Computed values

GGA-PBE gives ordered Ta₀.₅Nb₀.₅Te₂.₅Se₁.₅ [No. 1] an average DOS within approximately ±0.4 eV of the Fermi level of 0.321 states/eV per atom. GGA-PBEsol predicts that Ag₃Bi [No. 221] (remark: doubtful) has an average DOS within approximately ±0.4 eV of the Fermi level of 0.309 states/eV per atom. GGA-PBEsol gives the V(W)× defect in TaWC₂ [No. 187] (32-atom cell) (remark: doubtful) an average DOS within approximately ±0.4 eV of the Fermi level of 0.358 states/eV per atom. LDA gives the Hf(Ta)× defect in HfTaCN [No. 160] (28-atom cell) an average DOS within approximately ±0.4 eV of the Fermi level of 0.274 states/eV per atom.